According to a learned potential, Reuss's bound at 300 K, on a structure that the potential relaxed and DFT didn't, Ce3Te4 (I-43d) has a Reuss bulk modulus at 300 K by a learned potential of 56.1 GPa.
At the a learned potential, Reuss's bound at 300 K, on a structure that the potential relaxed and DFT didn't level, Ba2La2Sb3 (I2_13) shows a Reuss bulk modulus at 300 K by a learned potential of 46.1 GPa.
According to a learned potential, Reuss's bound at 300 K, on a structure that the potential relaxed and DFT didn't, La4Sn3 (I-43d) has a Reuss bulk modulus at 300 K by a learned potential of 53.2 GPa.
According to a learned potential, Reuss's bound at 300 K, on a structure that the potential relaxed and DFT didn't, B3CoTi (Cmcm) has a Reuss bulk modulus at 300 K by a learned potential of 256.2 GPa.
At the a learned potential, Reuss's bound at 300 K, on a structure that the potential relaxed and DFT didn't level, HoIn9 (Cmmm) shows a Reuss bulk modulus at 300 K by a learned potential of 43.6 GPa.
At the a learned potential, Reuss's bound at 300 K, on a structure that the potential relaxed and DFT didn't level, CoPb3Zr5 (P6_3/mcm) shows a Reuss bulk modulus at 300 K by a learned potential of 108.4 GPa.
At the PET-MAD, Reuss's bound at 300 K (on a structure that the potential relaxed and DFT didn't) level, CHfTi2 (Cmmm) shows a Reuss bulk modulus at 300 K by a learned potential of 132 GPa.
According to a learned potential, Reuss's bound at 300 K, on a structure that the potential relaxed and DFT didn't, AlAu4 (P2_13) has a Reuss bulk modulus at 300 K by a learned potential of 156.4 GPa.
At the a learned potential, Reuss's bound at 300 K, on a structure that the potential relaxed and DFT didn't level, La5Pt3Al2 (I213) shows a Reuss bulk modulus at 300 K by a learned potential of 73.3 GPa.
According to a learned potential, Reuss's bound at 300 K, on a structure that the potential relaxed and DFT didn't, Li2LaSe2I (P-3m1) has a Reuss bulk modulus at 300 K by a learned potential of 31.2 GPa.
At the a learned potential, Reuss's bound at 300 K, on a structure that the potential relaxed and DFT didn't level, Ga3Pd5 (Cmmm) shows a Reuss bulk modulus at 300 K by a learned potential of 161.2 GPa.
According to a learned potential, Reuss's bound at 300 K, on a structure that the potential relaxed and DFT didn't, Fe3Co2B4 (Immm) has a Reuss bulk modulus at 300 K by a learned potential of 199.9 GPa.